Computed values

* CeTl₃Te₃ (P2₁/m): r²SCAN+rVV10 shortest Ce–Te bond length 3.15 angstrom, shortest Tl–Te bond length 3.15 angstrom
* Ru₅VZr₄ (P4/mmm): r2SCAN shortest V–Ru bond length 2.68 angstrom, shortest Zr–Ru bond length 2.80 angstrom
* NiBaS₂ (Cmcm): r2SCAN shortest Ni–S bond length 2.22 angstrom, shortest Ba–S bond length 3.17 angstrom
* CuMoTiZr (F-43m): r2SCAN shortest Ti–Mo bond length 2.77 angstrom, shortest Zr–Cu bond length 2.77 angstrom
* Nb3Rh2Ir (P4/mmm): r2SCAN shortest Nb–Rh bond length 2.78 angstrom, shortest Nb–Ir bond length 2.79 angstrom
* AuNiBa₂N (P4/mmm): r2SCAN shortest Ni–N bond length 1.78 angstrom, shortest Ba–N bond length 2.88 angstrom, shortest Ba–Au bond length 3.39 angstrom
* Sr8AuP5 (I-4): r²SCAN+rVV10 shortest Sr–P bond length 3.00 angstrom, shortest Sr–Au bond length 3.21 angstrom
* Mn₃N (P6₃22): r2SCAN shortest Mn–N bond length 1.99 angstrom